Calculated properties

compound	symmetry	system	functional	longest Mo–neighbour distance in the first coordination sphere [Å]	out-of-plane strain normal to (100) [%]
Mo1 Pt2	Immm	under biaxial strain of -1.6% in the (100) plane	r²SCAN	2.798	1.390